Calculated properties

Crystal & Space group & Case & Theory & Remark & Result \\
\hline
BaBiSbO$_6$ & P$\bar{3}$1c, #163 & point defect Sb$_\text{Bi}$ & r²SCAN with HSE06 band edges & Its formation energy is below zero at every Fermi level, so either the crystal takes up this defect in bulk, or a competing phase that would limit it isn't listed & unpaired electrons (charge +1) 1; unpaired electrons (charge 0) 0.00 \\
BaNb$_2$O$_6$ & C222$_1$, #20 & point defect Vac$_\text{O}$, site 8c at -0.0 0.16 0.61 & r²SCAN with HSE06 band edges & further charges may be stable; The perfect crystal gains by a distortion that a defect or a carrier set off in another calculation, so it is probably unstable at 0 K, and these numbers are for the undistorted form & unpaired electrons (charge +2) 0.00; unpaired electrons (charge +1) 1 \\
Ni$_2$Sc$_2$O$_7$ & Fd$\bar{3}$m, #227 & point defect Sc$_\text{Ni}$ & r²SCAN with HSE06 band edges & further charges may be stable & unpaired electrons (charge 0) 1; unpaired electrons (charge -1) 0.00 \\
Sr3BiN & Pm-3m & Bi vacancy & r²SCAN+rVV10 with HSE06 band edges & further charges may be stable & unpaired electrons (charge +2) 1; unpaired electrons (charge +1) 0.00 \\
stannite Cu$_2$HgGeS$_4$ & - & point defect Cr$_\text{Cu}$ & r²SCAN with HSE06 band edges & - & unpaired electrons (charge +1) 4; unpaired electrons (charge 0) 5 \\
Pd(NO$_3$)$_2$ & P2$_1$/c, #14 & point defect Li$_\text{i}$ & r²SCAN+rVV10 with HSE06 band edges & further charges may be stable & unpaired electrons (charge +1) 0.00; unpaired electrons (charge 0) 1 \\
MgSe$_2$O$_5$ & Pbcn, #60 & point defect Vac$_\text{O}$, site 8d at 0.19 0.21 0.16 & r²SCAN with HSE06 band edges & further charges may be stable & unpaired electrons (charge +2) 0.00; unpaired electrons (charge +1) 1; unpaired electrons (charge 0) 0.00 \\
tetragonal LaVO$_4$ & I4$_1$/amd, #141 & point defect O$_\text{i}$ & r²SCAN with HSE06 band edges & - & unpaired electrons (charge +3) 1; unpaired electrons (charge +2) 0.00; unpaired electrons (charge +1) 1; unpaired electrons (charge 0) 0.00; unpaired electrons (charge -2) 0.00 \\
BeZnSn$_2$As$_4$ & I$\bar{4}$, #82 & point defect Sn$_\text{Zn}$ & r²SCAN with HSE06 band edges & further charges may be stable & unpaired electrons (charge +2) 0.00; unpaired electrons (charge +1) 1 \\
ordered InAs$_{0.5}$P$_{0.5}$ & P$\bar{4}$m2, #115 & point defect P$_\text{i}$ & r²SCAN+rVV10 with HSE06 band edges & - & unpaired electrons (charge +1) 0.00; unpaired electrons (charge 0) 1 \\
HfSnO$_4$ & Cmmm, #65 & point defect N$_\text{O}$, site 4i at 0 0.31 0 & r²SCAN with HSE06 band edges & further charges may be stable & unpaired electrons (charge 0) 1; unpaired electrons (charge -1) 0.00 \\
C$_{16}$H$_6$O$_8$Pb$_2$ & C2/m, #12 & point defect N$_\text{O}$, site 8j at 0.2 0.19 0.79 & r²SCAN+rVV10 with HSE06 band edges & - & unpaired electrons (charge 0) 1; unpaired electrons (charge -1) 0.00 \\
InNbO4 & C2/m & In on Nb's site & r²SCAN with HSE06 band edges & further charges may be stable & unpaired electrons (charge 0) 0.00; unpaired electrons (charge -1) 1; unpaired electrons (charge -2) 0.00 \\
MgSO4 & Pnma & Li on Mg's site & r²SCAN with HSE06 band edges & further charges may be stable & unpaired electrons (charge 0) 1; unpaired electrons (charge -1) 0.00 \\
Mg$_3$Se$_2$S & Cc, #9 & point defect Vac$_\text{S}$ & r²SCAN+rVV10 with HSE06 band edges & - & unpaired electrons (charge +2) 0.00; unpaired electrons (charge +1) 1; unpaired electrons (charge 0) 0.00 \\
1T-HfSe2 & P-3m1 & Ta on Hf's site & r²SCAN+rVV10 with HSE06 band edges & - & unpaired electrons (charge +1) 0.00; unpaired electrons (charge 0) 1; unpaired electrons (charge -1) 2 \\